Task: estimate the r2SCAN molecular dynamics result for the recoil ejection of Si(OH) from the surface of Si0.5Ge0.5(100), with OH on each dimer's Si and H on its Ge, on alternate sides of the row (kick along the outward normal to the group Si(OH) as a whole, which has 2 Si-Si and 1 Si-Ge bonds to the surface and whose Si lies 2.18 Å below the highest atom, 1.22 nm² cell at 0 K, one trajectory after a recoil of 8.413 eV).
Answer: change in Si(OH) height from 0 to 103.29 fs 3.51 Å and change in Si(OH) height from 0 to 130.29 fs 4.00 Å